| Compound | Symmetry | Method | Result |
|---|---|---|---|
| VAg₃Cl₂F₆ | C2/m, No. 12 | DFT (r2SCAN) | electrons per atom (filled shells, Ag 4d) 9.9; band centre from the valence band top (filled shells, Ag 4d) -1.91 eV; electrons per atom (filled shells, V 3d) 2.6; band centre from the valence band top (filled shells, V 3d) -6.22 eV; electrons per atom (filled shells, Cl 3p) 5.5; band centre from the valence band top (filled shells, Cl 3p) -2.99 eV |
| MgY₂LaC | P4/mmm, No. 123 | DFT (r2SCAN) | electrons per atom (filled shells, La 5d) 2.4; band centre from the Fermi level (filled shells, La 5d) -1.30 eV; electrons per atom (filled shells, La 4f) 0.1; band centre from the Fermi level (filled shells, La 4f) -1.09 eV; electrons per atom (filled shells, Y 4d) 2.0; band centre from the Fermi level (filled shells, Y 4d) -1.38 eV |
| C9H8N2 | Pc | r2SCAN+rVV10 | electrons per atom (filled shells, C 2p) 2.8; band centre from the valence band top (filled shells, C 2p) -5.06 eV; electrons per atom (filled shells, H 1s) 0.7; band centre from the valence band top (filled shells, H 1s) -6.57 eV; electrons per atom (filled shells, N 2p) 3.6; band centre from the valence band top (filled shells, N 2p) -5.03 eV |
| ZrRuRhAl | F-43m | DFT (r2SCAN) | electrons per atom (filled shells, Zr 4d) 2.9; band centre from the Fermi level (filled shells, Zr 4d) -3.24 eV; electrons per atom (filled shells, Ru 4d) 7.5; band centre from the Fermi level (filled shells, Ru 4d) -2.52 eV; electrons per atom (filled shells, Rh 4d) 8.3; band centre from the Fermi level (filled shells, Rh 4d) -3.33 eV |
| ScRuZn4 | F-43m | DFT (r2SCAN) | electrons per atom (filled shells, Sc 3d) 2.2; band centre from the Fermi level (filled shells, Sc 3d) -1.50 eV; electrons per atom (filled shells, Ru 4d) 7.8; band centre from the Fermi level (filled shells, Ru 4d) -1.36 eV; electrons per atom (filled shells, Zn 3d) 9.9; band centre from the Fermi level (filled shells, Zn 3d) -7.31 eV |
| BaCuScTeS2 | Cmcm | r2SCAN+rVV10 | electrons per atom (filled shells, Ba 5p) 6.0; band centre from the valence band top (filled shells, Ba 5p) -13.78 eV; electrons per atom (filled shells, Cu 3d) 9.7; band centre from the valence band top (filled shells, Cu 3d) -2.71 eV; electrons per atom (filled shells, Sc 3d) 1.7; electrons per atom (filled shells, Te 5s) 1.8 |
| RuHf₆N | P1̄, No. 2 | DFT (r2SCAN) | electrons per atom (filled shells, Hf 5d) 2.9; band centre from the Fermi level (filled shells, Hf 5d) -1.97 eV; electrons per atom (filled shells, Ru 4d) 7.3; band centre from the Fermi level (filled shells, Ru 4d) -2.67 eV; electrons per atom (filled shells, N 2p) 4.1; band centre from the Fermi level (filled shells, N 2p) -5.18 eV |
| LaZr2Pd9 | P4/mmm | DFT (r2SCAN) | electrons per atom (filled shells, La 5d) 2.2; band centre from the Fermi level (filled shells, La 5d) -3.27 eV; electrons per atom (filled shells, La 4f) 0.3; band centre from the Fermi level (filled shells, La 4f) -2.87 eV; electrons per atom (filled shells, Zr 4d) 2.7; band centre from the Fermi level (filled shells, Zr 4d) -3.43 eV |
| GaAu₂LaGe | P4/nmm, No. 129 | DFT (r2SCAN) | electrons per atom (filled shells, Ga 4s) 1.2; band centre from the Fermi level (filled shells, Ga 4s) -6.61 eV; electrons per atom (filled shells, Ga 4p) 2.3; band centre from the Fermi level (filled shells, Ga 4p) -3.27 eV; electrons per atom (filled shells, Ge 4s) 1.5; band centre from the Fermi level (filled shells, Ge 4s) -8.86 eV |
| LaIr2Sn4 | Pnma | DFT (r2SCAN) | electrons per atom (filled shells, Sn 5s) 1.4; band centre from the Fermi level (filled shells, Sn 5s) -7.82 eV; electrons per atom (filled shells, Sn 5p) 2.5; band centre from the Fermi level (filled shells, Sn 5p) -3.58 eV |
| GaGd₃O | Pm3̄m, No. 221 | DFT (r2SCAN) | electrons per atom (filled shells, Ga 4p) 2.4; band centre from the Fermi level (filled shells, Ga 4p) -1.85 eV; electrons per atom (filled shells, O 2p) 4.8; band centre from the Fermi level (filled shells, O 2p) -6.46 eV |
| Al₂GaZnSc₄ | R3̄m, No. 166 | DFT (r2SCAN) | electrons per atom (filled shells, Ga 4p) 2.5; band centre from the Fermi level (filled shells, Ga 4p) -2.69 eV; electrons per atom (filled shells, Al 3p) 2.6; band centre from the Fermi level (filled shells, Al 3p) -2.38 eV |
| NbTiBiO₆ | P3̄1c, No. 163 | DFT (r2SCAN) | electrons per atom (filled shells, Nb 4d) 2.5; band centre from the valence band top (filled shells, Nb 4d) -4.84 eV; electrons per atom (filled shells, O 2p) 4.9; band centre from the valence band top (filled shells, O 2p) -3.46 eV |
| PuCaCs₂Br₆ | Fm3̄m, No. 225 | r2SCAN+U | electrons per atom (filled shells, Br 4p) 5.6; band centre from the valence band top (filled shells, Br 4p) -5.08 eV |
| Ga₄CuCa₅ | P4/mmm, No. 123 | DFT (r2SCAN) | electrons per atom (filled shells, Cu 3d) 9.9; band centre from the Fermi level (filled shells, Cu 3d) -2.60 eV; electrons per atom (filled shells, Ga 4s) 1.6; band centre from the Fermi level (filled shells, Ga 4s) -5.87 eV; electrons per atom (filled shells, Ga 4p) 2.7; band centre from the Fermi level (filled shells, Ga 4p) -1.49 eV |
| KBaTaO4 | I4mm | DFT (r2SCAN) | electrons per atom (filled shells, K 3p) 6.0; band centre from the valence band top (filled shells, K 3p) -11.77 eV; electrons per atom (filled shells, Ba 5p) 5.9; band centre from the valence band top (filled shells, Ba 5p) -10.63 eV; electrons per atom (filled shells, Ta 5d) 2.4; band centre from the valence band top (filled shells, Ta 5d) -3.45 eV |